Compound; Space group; Case; Functional; Result
hexagonal BN; -; O_N; HSE; "nearest-neighbor O-B distance (charge state -1) 1.42 Å; off-center displacement of O (charge state -1) 0.33 Å"
monoclinic B4C; Cm, no. 8; O_i; DD-RSH-CAM; "nearest-neighbor O-B distance (charge state 0) 1.37 Å; nearest-neighbor O-B distance (charge state -2) 1.39 Å"